{"compound": "Ti₂Ru₃Ga", "space_group": "P4/mmm", "method": "PBEsol", "lowest zone-center optical phonon frequency (negative if imaginary) [cm-1]": 112.3}
{"compound": "Cs₂SrSn₂Se₄", "space_group": "C2/m", "method": "PBEsol", "lowest zone-center optical phonon frequency (negative if imaginary) [cm-1]": 28.31}
{"compound": "Al2SiS", "space_group": "I-42d", "method": "PET-OMat-S (machine-learned potential)", "lowest zone-center optical phonon frequency (negative if imaginary) [cm-1]": 121.8}
{"compound": "CaIr₂O₆", "space_group": "P3̄1m", "method": "MACE-MPA-0 (machine-learned potential)", "lowest zone-center optical phonon frequency (negative if imaginary) [cm-1]": 127.6}
{"compound": "RuRh2Ga3", "space_group": "P4/mmm", "method": "PET-MAD-S 1.6 (machine-learned potential)", "lowest zone-center optical phonon frequency (negative if imaginary) [cm-1]": 83.81}
{"compound": "TiAl₈", "space_group": "I4/mmm", "method": "SevenNet-l3i5 (machine-learned potential)", "lowest zone-center optical phonon frequency (negative if imaginary) [cm-1]": 137.2}
{"compound": "Hf₂NiSi₂", "space_group": "C2/m", "method": "SevenNet-0 (machine-learned potential)", "lowest zone-center optical phonon frequency (negative if imaginary) [cm-1]": 66.94}
{"compound": "InGa₃Te₂Se₂", "space_group": "Cm", "method": "SevenNet-l3i5+D3(BJ) (machine-learned potential)", "lowest zone-center optical phonon frequency (negative if imaginary) [cm-1]": 35.53}
{"compound": "Fe₇Ni₂", "space_group": "P3̄m1", "method": "PBEsol", "lowest zone-center optical phonon frequency (negative if imaginary) [cm-1]": 131.8}
{"compound": "LaHfRh₂", "space_group": "P4/mmm", "method": "PET-MAD-S 1.6 (machine-learned potential)", "lowest zone-center optical phonon frequency (negative if imaginary) [cm-1]": 55.88}
{"compound": "CaCuAl", "space_group": "I4/mmm", "method": "MACE-MPA-0 (machine-learned potential)", "lowest zone-center optical phonon frequency (negative if imaginary) [cm-1]": 69.99}
{"compound": "MnCoCdSi", "space_group": "P4mm", "method": "MACE-MPA-0 (machine-learned potential)", "lowest zone-center optical phonon frequency (negative if imaginary) [cm-1]": 99.77}
{"compound": "MgCd₃STe₃", "space_group": "P3m1", "method": "PBEsol", "lowest zone-center optical phonon frequency (negative if imaginary) [cm-1]": 23.14}
{"compound": "BaIrIn₂", "space_group": "R3m", "method": "PBEsol", "lowest zone-center optical phonon frequency (negative if imaginary) [cm-1]": 70.18}
{"compound": "Ta5Pt", "space_group": "C2/m", "method": "MACE-MPA-0 (machine-learned potential)", "lowest zone-center optical phonon frequency (negative if imaginary) [cm-1]": 80.58}
{"compound": "Zr₂IrPtSi₂", "space_group": "Pmn2₁", "method": "PBEsol", "lowest zone-center optical phonon frequency (negative if imaginary) [cm-1]": 89.39}
{"compound": "SrAu3Sn3", "space_group": "Pmmn", "method": "SevenNet-0 (machine-learned potential)", "remark": "doubtful: it relaxed to a cell whose proportions differ from the given one's by over 8%", "lowest zone-center optical phonon frequency (negative if imaginary) [cm-1]": 24.65}
{"compound": "Ba₈ZnGa₂", "space_group": "C2/m", "method": "PBEsol", "lowest zone-center optical phonon frequency (negative if imaginary) [cm-1]": 27.45}
{"compound": "Ti3Nb3GeSi2", "space_group": "P-62m", "method": "PBEsol", "lowest zone-center optical phonon frequency (negative if imaginary) [cm-1]": 128.1}
{"compound": "Pt4Pd5Zn", "space_group": "Pmmm", "method": "PET-MAD-S 1.6 (machine-learned potential)", "lowest zone-center optical phonon frequency (negative if imaginary) [cm-1]": 24.44}
{"compound": "Mg₂Sn₅", "space_group": "P4/mbm", "method": "PET-MAD-S 1.6 (machine-learned potential)", "lowest zone-center optical phonon frequency (negative if imaginary) [cm-1]": 33.09}
{"compound": "SnGeSSe", "space_group": "Pmmn", "method": "PBEsol", "lowest zone-center optical phonon frequency (negative if imaginary) [cm-1]": -107.8}
{"compound": "La₂PdAl₆", "space_group": "P3̄m1", "method": "PET-OMAD-S (machine-learned potential)", "lowest zone-center optical phonon frequency (negative if imaginary) [cm-1]": 82.50}
{"compound": "AgCuGa₄", "space_group": "P4/mmm", "method": "PBEsol", "lowest zone-center optical phonon frequency (negative if imaginary) [cm-1]": 76.02}
{"compound": "LaTaN₂O", "space_group": "Pbcm", "method": "PBEsol", "lowest zone-center optical phonon frequency (negative if imaginary) [cm-1]": 31.38}
{"compound": "ScZrRuIr", "space_group": "F4̄3m", "method": "optB88-vdW", "lowest zone-center optical phonon frequency (negative if imaginary) [cm-1]": 156.8}
{"compound": "AuGaS₂", "space_group": "R3̄m", "method": "SevenNet-0 (machine-learned potential)", "lowest zone-center optical phonon frequency (negative if imaginary) [cm-1]": 52.12}
{"compound": "ScAg8", "space_group": "I4/mmm", "method": "PBEsol", "lowest zone-center optical phonon frequency (negative if imaginary) [cm-1]": 90.85}
{"compound": "CsLaTe₂", "space_group": "R3m", "method": "SevenNet-0 (machine-learned potential)", "lowest zone-center optical phonon frequency (negative if imaginary) [cm-1]": 32.94}
{"compound": "ScHfIrCu", "space_group": "F4̄3m", "method": "SevenNet-0 (machine-learned potential)", "lowest zone-center optical phonon frequency (negative if imaginary) [cm-1]": 24.29}
{"compound": "MnPtCuAl", "space_group": "F4̄3m", "method": "SevenNet-0 (machine-learned potential)", "lowest zone-center optical phonon frequency (negative if imaginary) [cm-1]": 108.7}
{"compound": "Rb2AuCl", "space_group": "R-3m", "method": "PET-MAD-S 1.6 (machine-learned potential)", "lowest zone-center optical phonon frequency (negative if imaginary) [cm-1]": 54.30}